Simulation summary

At the mBEEF level, a Pd substitutional on Ir (Pd_Ir) (site 1 of 2) in cubic intermetallic Ti6Ir7Al16 (Fm-3m, #225) (1 in 7) (remark: doubtful: it includes the strain energy of another functional's geometry) shows a substitution energy of 0.04 eV.
According to DFT-PBEsol, Bi substituting for Se in CuGePSe (R3m) (1 in 13) has a substitution energy of 1.80 eV.